r2SCAN meta-GGA predicts that Sc$_{3}$YSe$_{4}$ (Cmmm) has a hyperbolic bandwidth of 0.00 eV and a mean imaginary dielectric constant ε₂ due to interband transitions at wavelengths of 800 to 2500 nm of 3.4. r2SCAN meta-GGA predicts that Au$_{2}$Sb$_{3}$ (R-3m) has a hyperbolic bandwidth of 0.00 eV and a mean imaginary dielectric constant ε₂ due to interband transitions at wavelengths of 800 to 2500 nm of 50. r2SCAN meta-GGA predicts that In3GaSn (P21/m) has a hyperbolic bandwidth of 0.00 eV and a mean imaginary dielectric constant ε₂ due to interband transitions at wavelengths of 800 to 2500 nm of 99. r2SCAN meta-GGA predicts that Al$_{2}$Cu$_{5}$Ba (Immm) has a hyperbolic bandwidth of 0.00 eV and a mean imaginary dielectric constant ε₂ due to interband transitions at wavelengths of 800 to 2500 nm of 48. r2SCAN+rVV10 predicts that GaAuCl$_{5}$ (C2/c) has a hyperbolic bandwidth of 1.52 eV and a mean imaginary dielectric constant ε₂ due to interband transitions at wavelengths of 800 to 2500 nm of 0.06. r2SCAN meta-GGA gives Sn$_{3}$WNb$_{12}$ (Pmmm) a hyperbolic bandwidth of 0.00 eV and a mean imaginary dielectric constant ε₂ due to interband transitions at wavelengths of 800 to 2500 nm of 63. r2SCAN meta-GGA predicts that SrScB$_{2}$O$_{6}$ (R-3) has a hyperbolic bandwidth of 0.00 eV and a mean imaginary dielectric constant ε₂ due to interband transitions at wavelengths of 800 to 2500 nm of 2.9. r2SCAN meta-GGA predicts that Al$_{6}$GaAuLa$_{2}$ (P4mm) has a hyperbolic bandwidth of 0.00 eV and a mean imaginary dielectric constant ε₂ due to interband transitions at wavelengths of 800 to 2500 nm of 50.